Simulation summary

CH3OH* → CH2OH* + H* on Co(0001) by r2SCAN+rVV10//rev-vdW-DF2 (remark: not checked against measurements) → ΔE_rxn (species adsorbed separately) -0.05 eV
Si(100)-(2×1) surface with every surface dimer terminated by one H per atom, etch step (*Si)2SiCl2 + HCl(g) → (*Si)SiCl3 + *SiH (HCl breaking the Si-Si back bond; once the site has reacted with 1 HCl), 1.18 nm² slab cell by ωB97M-V//r2SCAN+rVV10 (remark: not checked against measurements; other bonds change too) → energy of reaction, separated reactants to product 0.97 eV